Simulation summary

Q: What does DD-RSH-CAM give for chromium in an interstitial position (Cr_i) in cubic ordered Ga0.875Al0.125As (F-43m, No. 216) (ordered alloy)?
A: The distance from the Cr atom to its nearest neighbour, Ga (charge +2) is 2.67 Å and the distance from the Cr atom to its nearest neighbour, As (charge +1) is 2.55 Å.